DFT (r2SCAN) predicts that NaAu2Ga(201) (Pnma) has a WF of 3.55 eV. DFT-PBEsol gives Ti3Si(001) (P4_2/n) a WF of 4.09 eV.